Simulation summary

Crystal, Space group, Theory, Volume [A^3/atom]
MgPd4Pt3, C2/m, r2SCAN meta-GGA, 15.1
orthorhombic Sn2NiSr, Cmcm, r2SCAN meta-GGA, 24.4
orthorhombic Au10Ag2Ca, Fmmm, r2SCAN meta-GGA, 19.1
hexagonal Sn3Ni2, P6_3/mmc, r2SCAN meta-GGA, 18.7
orthorhombic ScCaSi2, Amm2, r2SCAN meta-GGA, 20.7
cubic CrNi3Te4, P-43m, r2SCAN meta-GGA, 22.7
tetragonal GaCuAg2Se4, I-4, r2SCAN meta-GGA, 23.8
trigonal Li2SnB2O6, P-3, r²SCAN+rVV10, 10.3
Ni9S8, Fm-3m, r2SCAN meta-GGA, 14.7
Sr2PaNpO8, P2/m, r2SCAN meta-GGA, 14.1
CrFe6Ge, Pm-3, r2SCAN meta-GGA, 12.3
tetragonal In2ZnCu5, P4/mmm, r2SCAN meta-GGA, 14.1
triclinic C15H17ClN2O, P-1, r²SCAN+rVV10, 9.0
Ti3In, Pm-3m, r2SCAN meta-GGA, 18.7
monoclinic CrInF4, C2/c, r²SCAN+U, 14.3
monoclinic AgAc2P2O, C2/m, r2SCAN meta-GGA, 23.2